Relaxed structures from a DFT study of Ru at the coincidence interface of Cu(111) with Ta-terminated rock-salt TaN(111)

They can include metastable forms and reference structures, such as a clean host or a free molecule. Learned potentials proposed many of the starting structures, and made any amorphous part.

A slab (Cu91N27RuTa36), relaxed in r2SCAN with the first 31 atoms held:
155
Lattice="8.849 2.1896 0 -6.3207 6.5687 0 0 0 35.55" pbc="T T F"
N 3.069 7.155 13.028
N 7.215 2.768 13.059
N 2.068 4.055 13.083
N 5.17 4.877 13.058
N -0.067 6.263 13.091
N 1.239 1.227 13.166
N 4.241 1.917 13.184
N -0.879 3.367 13.219
N -2.952 5.534 13.167
Ta 1.726 5.855 14.301
Ta -3.363 7.284 14.332
Ta 0.859 2.966 14.448
Ta 3.802 3.659 14.387
Ta -1.238 5.134 14.439
Ta 4.595 6.515 14.43
Ta -0.328 8.025 14.405
Ta 2.549 8.716 14.428
Ta 6.714 4.328 14.551
Cu 2.815 2.217 16.544
Cu 1.881 4.418 16.527
Cu 0.386 6.465 16.525
Cu 2.893 6.743 16.546
Cu 5.226 2.514 16.648
Cu 4.375 4.782 16.629
Cu -4.516 6.466 16.57
Cu -1.986 6.762 16.557
Cu 0.352 1.827 16.685
Cu 7.64 2.165 16.657
Cu -0.539 4.129 16.67
Cu -2.955 4.54 16.66
Cu -2.065 2.259 17.023
Ru 1.407 7.667 4.697
Ta 0.142 0.111 6.45
Ta 6.044 1.505 6.459
Ta -1.982 2.374 6.512
Ta -4.021 4.489 6.522
Ta 1.763 5.975 6.475
Ta 3.104 0.845 6.616
Ta 0.977 3.058 6.621
Ta -1.1 5.253 6.574
Ta 3.943 3.784 6.765
N -0.305 1.803 7.85
N 5.812 3.254 7.808
N -2.365 4.024 7.822
N 3.505 5.651 7.845
N 1.409 7.681 7.78
N -4.521 6.17 7.86
N 2.47 2.363 7.954
N 0.487 4.702 7.986
N -1.582 6.858 7.976
Ta 4.345 2.159 8.956
Ta 2.333 4.235 8.975
Ta 7.347 2.753 9.245
Ta 5.222 4.975 9.172
Ta 0.257 6.534 9.243
Ta 1.224 1.157 9.265
Ta -0.849 3.389 9.273
Ta -2.939 5.572 9.258
Ta 3.008 7.203 9.254
N 3.128 0.884 10.247
N 1.032 3.048 10.307
N -1.11 5.256 10.327
N 5.855 1.571 10.458
N 3.859 3.703 10.486
N 1.82 5.74 10.514
N 4.622 6.529 10.634
N 6.716 4.335 10.655
N -6.308 6.571 10.785
Ta 2.538 2.355 11.741
Ta -2.371 4.003 11.75
Ta -4.447 6.225 11.736
Ta 1.222 7.479 11.749
Ta -0.278 1.861 11.769
Ta 0.371 4.546 11.769
Ta -1.736 6.797 11.756
Ta 5.475 3.076 11.893
Ta 3.365 5.348 11.932
Cu 1.72 5.882 18.646
Cu 1.743 1.477 18.729
Cu 4.216 1.513 18.72
Cu 3.033 3.713 18.653
Cu -0.811 5.841 18.662
Cu -3.312 5.919 18.728
Cu 4.27 5.983 18.722
Cu 0.36 8.041 18.74
Cu 2.943 8.108 18.665
Cu 0.537 3.628 18.751
Cu -0.807 1.461 18.88
Cu -2.031 3.735 18.88
Cu 5.471 3.717 18.863
Cu 2.986 5.159 20.748
Cu 0.481 0.769 20.834
Cu 2.988 0.779 20.817
Cu 1.746 2.962 20.801
Cu 4.231 2.957 20.827
Cu -4.602 5.177 20.789
Cu -2.069 5.185 20.838
Cu 0.46 5.159 20.76
Cu -0.822 7.334 20.799
Cu 1.722 7.346 20.755
Cu -0.785 2.971 20.861
Cu 6.767 2.95 20.858
Cu 5.504 5.175 20.853
Cu 1.72 4.429 22.845
Cu 0.461 6.618 22.846
Cu 2.986 6.612 22.839
Cu -2.07 2.236 22.898
Cu 0.466 2.234 22.89
Cu 2.982 2.233 22.889
Cu 5.507 2.232 22.887
Cu 8.049 2.227 22.876
Cu -3.336 4.434 22.885
Cu -0.802 4.437 22.881
Cu 4.239 4.426 22.873
Cu -4.593 6.611 22.887
Cu -2.071 6.624 22.892
Cu -0.807 1.506 24.945
Cu -2.07 3.703 24.945
Cu 0.458 3.702 24.934
Cu 2.979 3.702 24.935
Cu 5.508 3.701 24.944
Cu -0.803 5.895 24.936
Cu 1.721 5.891 24.917
Cu 4.247 5.891 24.931
Cu 0.456 8.078 24.934
Cu 2.986 8.072 24.935
Cu 1.721 1.507 24.951
Cu 4.247 1.513 24.953
Cu -3.333 5.891 24.952
Cu 0.455 0.771 27
Cu 2.983 0.775 27.007
Cu -0.808 2.965 26.995
Cu 1.717 2.966 26.997
Cu 4.242 2.968 27
Cu 6.773 2.966 26.996
Cu -4.602 5.154 26.998
Cu -2.069 5.157 27
Cu 0.457 5.157 26.989
Cu 2.981 5.157 26.989
Cu 5.51 5.158 26.996
Cu -0.808 7.346 26.999
Cu 1.718 7.343 26.99
Cu -2.074 2.236 29.037
Cu 0.454 2.233 29.039
Cu 2.982 2.235 29.043
Cu 5.511 2.236 29.039
Cu 8.039 2.233 29.037
Cu -3.336 4.425 29.039
Cu -0.807 4.424 29.037
Cu 1.719 4.425 29.035
Cu 4.246 4.426 29.038
Cu -4.602 6.612 29.044
Cu -2.072 6.615 29.043
Cu 0.457 6.614 29.035
Cu 2.983 6.613 29.035

A slab (Cu90N27RuTa36), relaxed in r2SCAN with the first 31 atoms held:
154
Lattice="8.849 2.1896 0 -6.3207 6.5687 0 0 0 35.55" pbc="T T F"
N 3.069 7.155 13.028
N 7.215 2.768 13.059
N 2.068 4.055 13.083
N 5.17 4.877 13.058
N -0.067 6.263 13.091
N 1.239 1.227 13.166
N 4.241 1.917 13.184
N -0.879 3.367 13.219
N -2.952 5.534 13.167
Ta 1.726 5.855 14.301
Ta -3.363 7.284 14.332
Ta 0.859 2.966 14.448
Ta 3.802 3.659 14.387
Ta -1.238 5.134 14.439
Ta 4.595 6.515 14.43
Ta -0.328 8.025 14.405
Ta 2.549 8.716 14.428
Ta 6.714 4.328 14.551
Cu 2.815 2.217 16.544
Cu 1.881 4.418 16.527
Cu 0.386 6.465 16.525
Cu 2.893 6.743 16.546
Cu 5.226 2.514 16.648
Cu 4.375 4.782 16.629
Cu -4.516 6.466 16.57
Cu -1.986 6.762 16.557
Cu 0.352 1.827 16.685
Cu 7.64 2.165 16.657
Cu -0.539 4.129 16.67
Cu -2.955 4.54 16.66
Cu -2.065 2.259 17.023
Ta -1.973 2.308 6.517
Ta 0.162 0.093 6.565
Ta 3.096 0.855 6.597
Ta 5.983 1.533 6.603
Ta 0.988 3.022 6.598
Ta 3.885 3.72 6.605
Ta -4.1 4.518 6.566
Ta -1.143 5.233 6.599
Ta 1.824 5.957 6.772
N -0.331 1.806 7.838
N 5.632 3.294 7.777
N -2.41 3.968 7.846
N 0.338 4.53 7.947
N 3.697 5.439 7.871
N -4.489 6.206 7.86
N 1.378 7.847 7.86
N 2.626 2.466 7.966
N -1.63 6.893 7.967
Ta 2.207 4.315 8.974
Ta 0.202 6.406 8.978
Ta 3.048 7.135 9.137
Ta 1.235 1.208 9.245
Ta 4.443 2.147 9.247
Ta 7.236 2.853 9.248
Ta 5.263 4.906 9.248
Ta -0.885 3.35 9.287
Ta -2.942 5.561 9.256
N 3.083 0.851 10.247
N 1.026 3.057 10.322
N -1.098 5.265 10.32
N 3.733 3.794 10.463
N 1.742 5.875 10.495
N -0.267 7.944 10.477
N 4.603 6.541 10.61
N 2.518 8.708 10.62
N 6.735 4.345 10.8
Ta 5.391 3.071 11.746
Ta -4.461 6.226 11.73
Ta -0.267 1.833 11.767
Ta 2.562 2.367 11.755
Ta -2.373 4.015 11.764
Ta 0.362 4.546 11.762
Ta -1.741 6.814 11.755
Ta 3.385 5.316 11.922
Ta 1.242 7.537 11.934
Cu 1.717 5.873 18.648
Cu 1.74 1.468 18.729
Cu 4.214 1.507 18.721
Cu 3.029 3.704 18.652
Cu -0.814 5.833 18.66
Cu -3.315 5.912 18.728
Cu 4.266 5.973 18.727
Cu 0.359 8.03 18.738
Cu 2.941 8.1 18.663
Cu 0.535 3.618 18.752
Cu -0.812 1.45 18.878
Cu -2.035 3.727 18.881
Cu 5.469 3.709 18.863
Cu 0.473 0.758 20.831
Cu 2.984 0.767 20.819
Cu 1.742 2.948 20.805
Cu 4.225 2.947 20.831
Cu 0.454 5.145 20.76
Cu 2.978 5.144 20.751
Cu -4.607 5.164 20.79
Cu -2.076 5.172 20.837
Cu -0.828 7.319 20.797
Cu 1.718 7.333 20.753
Cu 6.761 2.933 20.855
Cu -0.791 2.957 20.86
Cu 5.497 5.162 20.855
Cu 0.456 6.601 22.845
Cu 2.98 6.596 22.84
Cu -2.079 2.217 22.895
Cu 0.457 2.22 22.889
Cu 2.977 2.218 22.896
Cu 5.499 2.214 22.886
Cu 8.042 2.212 22.871
Cu -3.344 4.42 22.887
Cu -0.81 4.42 22.881
Cu 1.712 4.412 22.852
Cu 4.232 4.412 22.88
Cu -4.603 6.599 22.884
Cu -2.077 6.608 22.893
Cu -0.816 1.484 24.939
Cu -2.081 3.674 24.939
Cu 0.448 3.683 24.938
Cu 2.971 3.683 24.946
Cu 5.495 3.674 24.946
Cu -3.35 5.88 24.945
Cu -0.801 5.877 24.933
Cu 1.722 5.87 24.92
Cu 4.241 5.873 24.936
Cu 0.451 8.058 24.928
Cu 2.977 8.056 24.929
Cu 1.709 1.497 24.953
Cu 4.239 1.491 24.956
Cu 0.447 0.752 27
Cu 2.964 0.783 27.02
Cu -0.801 2.925 27.004
Cu 4.231 2.947 27.012
Cu 6.769 2.946 26.997
Cu 1.71 2.953 27.011
Cu -4.635 5.134 27.008
Cu 0.479 5.137 27.004
Cu 2.979 5.136 27.003
Cu 5.488 5.114 27.008
Cu 1.712 7.327 26.991
Cu -0.802 7.351 27.009
Ru -2.078 5.138 27.062
Cu 8.033 2.216 29.041
Cu 0.457 6.599 29.05
Cu -2.079 2.209 29.05
Cu 0.457 2.209 29.057
Cu 2.978 2.226 29.073
Cu 5.507 2.23 29.057
Cu -3.371 4.392 29.093
Cu -0.786 4.388 29.091
Cu 1.721 4.401 29.066
Cu 4.231 4.405 29.068
Cu -4.616 6.599 29.056
Cu -2.076 6.63 29.095
Cu 2.965 6.592 29.054

A slab (Cu90N27RuTa36), relaxed in r2SCAN with the first 31 atoms held:
154
Lattice="8.849 2.1896 0 -6.3207 6.5687 0 0 0 35.55" pbc="T T F"
N 3.069 7.155 13.028
N 7.215 2.768 13.059
N 2.068 4.055 13.083
N 5.17 4.877 13.058
N -0.067 6.263 13.091
N 1.239 1.227 13.166
N 4.241 1.917 13.184
N -0.879 3.367 13.219
N -2.952 5.534 13.167
Ta 1.726 5.855 14.301
Ta -3.363 7.284 14.332
Ta 0.859 2.966 14.448
Ta 3.802 3.659 14.387
Ta -1.238 5.134 14.439
Ta 4.595 6.515 14.43
Ta -0.328 8.025 14.405
Ta 2.549 8.716 14.428
Ta 6.714 4.328 14.551
Cu 2.815 2.217 16.544
Cu 1.881 4.418 16.527
Cu 0.386 6.465 16.525
Cu 2.893 6.743 16.546
Cu 5.226 2.514 16.648
Cu 4.375 4.782 16.629
Cu -4.516 6.466 16.57
Cu -1.986 6.762 16.557
Cu 0.352 1.827 16.685
Cu 7.64 2.165 16.657
Cu -0.539 4.129 16.67
Cu -2.955 4.54 16.66
Cu -2.065 2.259 17.023
Ru -0.393 1.764 4.726
Ta 0.2 0.15 6.47
Ta -2.009 2.389 6.46
Ta 0.909 2.985 6.522
Ta 3.019 0.858 6.621
Ta 5.875 1.468 6.593
Ta 3.845 3.743 6.648
Ta -4.136 4.521 6.625
Ta -1.187 5.233 6.597
Ta 1.766 5.956 6.791
N 5.636 3.31 7.739
N 1.346 7.895 7.735
N -0.344 1.809 7.883
N -2.446 3.994 7.918
N 3.667 5.455 7.93
N 2.604 2.465 7.982
N 0.322 4.58 7.98
N -4.53 6.171 7.974
N -1.671 6.886 7.964
Ta 2.176 4.292 8.96
Ta 0.166 6.487 9.038
Ta 2.898 7.116 9.09
Ta 4.449 2.15 9.226
Ta 7.199 2.799 9.223
Ta 1.233 1.24 9.31
Ta -0.897 3.374 9.321
Ta 5.245 4.861 9.257
Ta -2.923 5.58 9.334
N 3.089 0.874 10.28
N 1.011 3.079 10.355
N -1.087 5.277 10.37
N 3.713 3.775 10.46
N 1.726 5.856 10.509
N 4.564 6.551 10.537
N -0.311 7.956 10.552
N 2.516 8.693 10.599
N 6.744 4.326 10.777
Ta -4.476 6.207 11.725
Ta -0.278 1.814 11.762
Ta 2.553 2.37 11.764
Ta 5.376 3.095 11.758
Ta -2.408 3.998 11.756
Ta 0.365 4.545 11.777
Ta -1.771 6.805 11.784
Ta 3.393 5.326 11.902
Ta 1.253 7.533 11.951
Cu 1.717 5.873 18.646
Cu 1.74 1.467 18.729
Cu 4.214 1.504 18.72
Cu 3.03 3.705 18.653
Cu -0.815 5.832 18.661
Cu -3.315 5.909 18.73
Cu 4.267 5.973 18.726
Cu 0.358 8.03 18.738
Cu 2.941 8.098 18.666
Cu 0.534 3.617 18.75
Cu -0.811 1.448 18.879
Cu -2.035 3.725 18.883
Cu 5.47 3.707 18.862
Cu 2.979 5.143 20.75
Cu 0.477 0.754 20.834
Cu 2.983 0.765 20.818
Cu 1.739 2.946 20.802
Cu 4.224 2.942 20.827
Cu 0.454 5.142 20.758
Cu -4.607 5.161 20.792
Cu -2.075 5.168 20.839
Cu -0.828 7.317 20.796
Cu 1.717 7.33 20.755
Cu 6.762 2.934 20.856
Cu -0.791 2.952 20.862
Cu 5.497 5.158 20.855
Cu 1.711 4.411 22.846
Cu 0.454 6.6 22.842
Cu 2.979 6.594 22.84
Cu -2.077 2.215 22.9
Cu 0.457 2.215 22.897
Cu 2.971 2.214 22.89
Cu 5.498 2.213 22.883
Cu 8.043 2.21 22.874
Cu -3.342 4.413 22.888
Cu -0.808 4.415 22.881
Cu 4.23 4.406 22.876
Cu -4.599 6.594 22.888
Cu -2.077 6.603 22.89
Cu 4.235 1.488 24.946
Cu -2.073 3.675 24.944
Cu 0.449 3.675 24.945
Cu 2.962 3.676 24.933
Cu 5.497 3.675 24.941
Cu -3.34 5.867 24.949
Cu -0.809 5.87 24.93
Cu 1.71 5.868 24.915
Cu 4.237 5.867 24.93
Cu 0.447 8.058 24.927
Cu 2.978 8.055 24.933
Cu -0.812 1.483 24.956
Cu 1.709 1.485 24.961
Cu 0.446 0.769 27.035
Cu 2.966 0.752 27.005
Cu -0.799 2.927 27.031
Cu 1.687 2.928 27.034
Cu 4.229 2.943 26.986
Cu 6.769 2.945 26.994
Cu -4.615 5.13 26.988
Cu -2.078 5.128 26.987
Cu 0.448 5.122 26.988
Cu 2.972 5.128 26.98
Cu 5.502 5.135 26.986
Cu -0.817 7.321 26.984
Cu 1.711 7.321 26.975
Cu -2.11 2.208 29.005
Cu 2.996 2.208 29.01
Cu 5.506 2.21 29.033
Cu 8.014 2.185 29.002
Cu -3.342 4.391 29.035
Cu -0.829 4.421 29.004
Cu 1.72 4.422 29.005
Cu 4.227 4.4 29.034
Cu -4.598 6.565 29.012
Cu -2.085 6.594 29.038
Cu 0.442 6.582 29.03
Cu 2.976 6.595 29.031

A slab (Cu91N27RuTa36), relaxed in r2SCAN with the first 31 atoms held:
155
Lattice="8.849 2.1896 0 -6.3207 6.5687 0 0 0 35.55" pbc="T T F"
N 3.069 7.155 13.028
N 7.215 2.768 13.059
N 2.068 4.055 13.083
N 5.17 4.877 13.058
N -0.067 6.263 13.091
N 1.239 1.227 13.166
N 4.241 1.917 13.184
N -0.879 3.367 13.219
N -2.952 5.534 13.167
Ta 1.726 5.855 14.301
Ta -3.363 7.284 14.332
Ta 0.859 2.966 14.448
Ta 3.802 3.659 14.387
Ta -1.238 5.134 14.439
Ta 4.595 6.515 14.43
Ta -0.328 8.025 14.405
Ta 2.549 8.716 14.428
Ta 6.714 4.328 14.551
Cu 2.815 2.217 16.544
Cu 1.881 4.418 16.527
Cu 0.386 6.465 16.525
Cu 2.893 6.743 16.546
Cu 5.226 2.514 16.648
Cu 4.375 4.782 16.629
Cu -4.516 6.466 16.57
Cu -1.986 6.762 16.557
Cu 0.352 1.827 16.685
Cu 7.64 2.165 16.657
Cu -0.539 4.129 16.67
Cu -2.955 4.54 16.66
Cu -2.065 2.259 17.023
Ru -2.863 5.711 4.747
Ta 0.123 0.123 6.513
Ta 3.132 0.88 6.498
Ta -1.953 2.251 6.494
Ta -4.1 4.472 6.467
Ta -1.124 5.252 6.502
Ta 6.055 1.572 6.637
Ta 1.012 3.035 6.595
Ta 3.91 3.729 6.606
Ta 1.828 5.951 6.755
N -0.318 1.801 7.832
N 5.642 3.317 7.796
N -2.404 3.985 7.768
N -4.472 6.2 7.752
N 0.358 4.545 7.938
N 3.646 5.458 7.89
N -1.629 6.856 7.942
N 1.458 7.821 7.867
N 2.62 2.492 7.979
Ta 2.203 4.317 8.992
Ta 0.225 6.407 8.986
Ta 1.254 1.162 9.202
Ta 4.444 2.13 9.244
Ta 7.254 2.85 9.243
Ta 5.261 4.958 9.232
Ta -2.972 5.544 9.17
Ta 3.119 7.19 9.199
Ta -0.889 3.369 9.261
N 3.095 0.829 10.229
N 1.015 3.024 10.307
N -1.122 5.275 10.293
N 3.76 3.799 10.468
N 1.758 5.881 10.521
N -0.256 7.941 10.464
N 4.629 6.538 10.665
N 2.51 8.738 10.656
N 6.735 4.347 10.773
Ta 2.556 2.364 11.743
Ta 5.408 3.051 11.74
Ta 0.353 4.538 11.745
Ta -4.454 6.24 11.73
Ta -1.729 6.819 11.744
Ta -0.263 1.854 11.776
Ta -2.349 4.016 11.767
Ta 3.385 5.316 11.94
Ta 1.239 7.528 11.93
Cu 1.717 5.872 18.647
Cu 1.741 1.468 18.728
Cu 4.214 1.504 18.72
Cu 3.031 3.704 18.651
Cu -0.814 5.833 18.662
Cu -3.315 5.91 18.729
Cu 4.267 5.973 18.725
Cu 0.358 8.031 18.738
Cu 2.94 8.098 18.665
Cu 0.535 3.618 18.751
Cu -0.81 1.449 18.879
Cu -2.034 3.726 18.881
Cu 5.47 3.708 18.862
Cu 2.981 5.143 20.748
Cu 0.477 0.754 20.833
Cu 2.984 0.765 20.818
Cu 1.741 2.946 20.801
Cu 4.226 2.942 20.827
Cu 0.454 5.143 20.76
Cu -4.607 5.162 20.79
Cu -2.075 5.17 20.84
Cu -0.827 7.318 20.797
Cu 1.716 7.33 20.755
Cu 6.763 2.935 20.858
Cu -0.79 2.954 20.861
Cu 5.499 5.16 20.854
Cu 1.713 4.41 22.845
Cu 0.453 6.598 22.847
Cu 2.978 6.591 22.84
Cu -2.077 2.216 22.899
Cu 0.459 2.214 22.889
Cu 2.975 2.214 22.89
Cu 5.5 2.212 22.886
Cu 8.043 2.207 22.875
Cu -3.343 4.414 22.887
Cu -0.809 4.416 22.881
Cu 4.233 4.406 22.874
Cu -4.6 6.591 22.887
Cu -2.077 6.604 22.893
Cu -0.815 1.482 24.945
Cu -2.079 3.68 24.946
Cu 0.45 3.678 24.935
Cu 2.97 3.679 24.935
Cu 5.5 3.678 24.945
Cu -0.812 5.871 24.937
Cu 1.712 5.867 24.918
Cu 4.238 5.867 24.932
Cu 2.978 8.049 24.935
Cu 0.448 8.055 24.934
Cu 1.712 1.484 24.951
Cu 4.239 1.49 24.953
Cu -3.341 5.867 24.952
Cu 0.446 0.745 27
Cu 2.974 0.749 27.008
Cu -0.817 2.938 26.996
Cu 1.708 2.939 26.998
Cu 4.233 2.942 27.001
Cu 6.764 2.94 26.996
Cu -4.611 5.127 26.999
Cu -2.079 5.131 27.001
Cu 0.448 5.13 26.99
Cu 2.971 5.13 26.99
Cu 5.5 5.131 26.997
Cu -0.817 7.32 26.999
Cu 1.709 7.317 26.99
Cu -2.084 2.208 29.037
Cu 0.444 2.205 29.039
Cu 2.972 2.207 29.044
Cu 5.501 2.209 29.039
Cu 8.029 2.206 29.037
Cu -3.346 4.397 29.04
Cu -0.817 4.396 29.038
Cu 1.709 4.397 29.035
Cu 4.236 4.398 29.038
Cu -4.612 6.585 29.044
Cu -2.081 6.587 29.044
Cu 0.447 6.586 29.036
Cu 2.973 6.585 29.036

A slab (Cu90N27RuTa36, net moment 0.6 μB), relaxed in r2SCAN with the first 31 atoms held:
154
Lattice="8.849 2.1896 0 -6.3207 6.5687 0 0 0 35.55" pbc="T T F"
N 3.069 7.155 13.028
N 7.215 2.768 13.059
N 2.068 4.055 13.083
N 5.17 4.877 13.058
N -0.067 6.263 13.091
N 1.239 1.227 13.166
N 4.241 1.917 13.184
N -0.879 3.367 13.219
N -2.952 5.534 13.167
Ta 1.726 5.855 14.301
Ta -3.363 7.284 14.332
Ta 0.859 2.966 14.448
Ta 3.802 3.659 14.387
Ta -1.238 5.134 14.439
Ta 4.595 6.515 14.43
Ta -0.328 8.025 14.405
Ta 2.549 8.716 14.428
Ta 6.714 4.328 14.551
Cu 2.815 2.217 16.544
Cu 1.881 4.418 16.527
Cu 0.386 6.465 16.525
Cu 2.893 6.743 16.546
Cu 5.226 2.514 16.648
Cu 4.375 4.782 16.629
Cu -4.516 6.466 16.57
Cu -1.986 6.762 16.557
Cu 0.352 1.827 16.685
Cu 7.64 2.165 16.657
Cu -0.539 4.129 16.67
Cu -2.955 4.54 16.66
Cu -2.065 2.259 17.023
Ta -1.973 2.306 6.517
Ta 0.162 0.093 6.565
Ta 3.096 0.854 6.597
Ta 5.983 1.532 6.604
Ta 0.989 3.021 6.598
Ta 3.885 3.72 6.605
Ta -4.1 4.517 6.566
Ta -1.143 5.233 6.598
Ta 1.824 5.957 6.771
N -0.332 1.806 7.837
N 5.632 3.293 7.779
N -2.41 3.966 7.845
N 0.338 4.529 7.947
N 3.697 5.439 7.871
N -4.489 6.205 7.861
N 1.378 7.846 7.86
N 2.627 2.465 7.966
N -1.63 6.893 7.967
Ta 2.207 4.315 8.974
Ta 0.202 6.405 8.977
Ta 3.048 7.134 9.137
Ta 1.234 1.208 9.244
Ta 4.443 2.146 9.248
Ta 7.237 2.853 9.248
Ta 5.263 4.906 9.249
Ta -0.884 3.349 9.287
Ta -2.941 5.559 9.256
N 3.082 0.85 10.247
N 1.027 3.057 10.322
N -1.097 5.265 10.32
N 3.733 3.794 10.463
N 1.742 5.875 10.495
N -0.267 7.944 10.476
N 4.603 6.541 10.61
N 2.519 8.708 10.619
N 6.735 4.345 10.8
Ta 5.391 3.07 11.746
Ta -4.461 6.226 11.73
Ta -0.268 1.833 11.766
Ta 2.561 2.366 11.755
Ta -2.374 4.015 11.763
Ta 0.362 4.545 11.762
Ta -1.74 6.815 11.754
Ta 3.385 5.316 11.922
Ta 1.241 7.537 11.933
Cu 3.033 3.704 18.65
Cu 1.72 5.874 18.648
Cu 1.742 1.469 18.729
Cu 4.216 1.506 18.72
Cu -0.812 5.835 18.662
Cu -3.313 5.912 18.73
Cu 4.27 5.975 18.724
Cu 0.361 8.032 18.741
Cu 2.941 8.1 18.664
Cu 0.537 3.621 18.751
Cu -0.809 1.451 18.879
Cu -2.03 3.73 18.879
Cu 5.472 3.71 18.863
Cu 2.985 5.144 20.746
Cu 0.478 0.756 20.833
Cu 2.987 0.768 20.82
Cu 1.744 2.949 20.801
Cu 4.229 2.946 20.828
Cu 0.456 5.148 20.76
Cu -4.608 5.165 20.788
Cu -2.074 5.175 20.839
Cu -0.825 7.322 20.8
Cu 1.719 7.331 20.756
Cu 6.765 2.937 20.859
Cu -0.788 2.958 20.86
Cu 5.504 5.165 20.852
Cu 1.718 4.416 22.842
Cu 2.981 6.591 22.839
Cu -2.075 2.221 22.896
Cu 0.463 2.218 22.885
Cu 2.983 2.221 22.888
Cu 5.504 2.216 22.892
Cu 8.046 2.207 22.873
Cu -3.343 4.422 22.886
Cu -0.808 4.423 22.879
Cu 4.242 4.413 22.874
Cu -4.595 6.594 22.885
Cu -2.072 6.608 22.899
Cu 0.457 6.603 22.852
Cu -0.813 1.483 24.931
Cu 1.721 1.486 24.936
Cu -2.08 3.685 24.94
Cu 0.453 3.686 24.919
Cu 2.979 3.687 24.93
Cu -0.807 5.874 24.947
Cu 1.715 5.869 24.924
Cu 4.243 5.871 24.937
Cu 2.984 8.046 24.93
Cu 0.453 8.059 24.944
Cu 4.243 1.493 24.964
Cu 5.507 3.68 24.951
Cu -3.337 5.873 24.959
Cu 0.452 0.742 26.975
Cu 2.974 0.758 27.021
Cu -0.818 2.95 26.972
Cu 4.243 2.948 27.009
Cu 6.776 2.95 27.009
Cu 1.724 2.95 26.973
Cu -4.603 5.134 27.007
Cu -2.072 5.139 27.01
Cu 0.456 5.129 27.003
Cu 2.979 5.137 26.997
Cu 5.508 5.137 27.005
Cu -0.811 7.326 27.013
Cu 1.715 7.322 26.999
Ru 0.455 2.217 29.02
Cu 4.24 4.409 29.05
Cu 0.449 6.585 29.046
Cu 2.986 6.6 29.047
Cu -2.091 2.214 29.07
Cu 2.999 2.231 29.076
Cu 5.522 2.219 29.05
Cu 8.041 2.195 29.067
Cu -3.335 4.401 29.051
Cu -0.828 4.415 29.069
Cu 1.725 4.424 29.068
Cu -4.591 6.582 29.077
Cu -2.08 6.607 29.054
